First-principles data

compound; system; functional; remark; result
α-cristobalite SiO2(101) surface with 4.9 single silanol groups per nm²; "band of the Si-O stretch of O bonded to Ru and Si (mixed with the motion of the slab's own bonds; one mode per cell) at the reacting site after the step O-H* + RuCp2 → O-Ru(C5H5)* + CpH, 1.6 nm² cell"; PBEsol; the product may have lower forms; mean bond distance of the stretching bonds 1.605 angstrom
amorphous InGaZnO4 (cooled at 270 K/ps); "O atom (bonded to 2 In and 2 Zn; 3.83 Å from the defect) at an O vacancy (charge 0; the missing O was bonded to 1 In, 1 Ga and 1 Zn; nearest metals Ga at 1.6 Å, In at 2.4 Å, Zn at 2.5 Å, Zn at 2.8 Å and In at 3.0 Å)"; HSE06 on r²SCAN geometries; "such values missed their lab check; a learned potential made the glass; it may ionize in a larger cell"; electric quadrupole coupling constant C_Q of the O-17 nucleus 2.62 MHz
interstitial-site O at the 77° asymmetric boundary joining (9 -5 -4 -3) and (-3 8 -5 -7) grain surfaces in Ru (hcp); site ranked 1 of 116 from the most stable by a learned potential, 1.09 solute atoms per nm²; PBEsol; not checked against measurements; segregation energy vs. lowest-energy bulk site in Ru (E_seg < 0: bound) -2.33 eV
PH3 on non-crystalline HfO2 with 6.7 F per nm²; coverage 0.84 per nm², intact; r²SCAN+rVV10; "not checked against measurements; one small patch, and a learned potential made the glass; the surface is metastable, as it has a lower form; a bond of the surface opens"; adsorption energy (negative if bound) -0.87 eV